First-principles data

Formula & Space group & Method & Remark & Result \\
\hline
Cu2SnSiS4 & P3121 & hybrid DFT (HSE06) & - & calculated electronic band gap 2.21 eV \\
MnKBr$_3$ & Pnma & a study of an altermagnet's splitting in HSE06 (with r²SCAN+U+rVV10's k-mesh correction) & from a coarse k-mesh & HSE06 mean altermagnetic band splitting 0.005 eV \\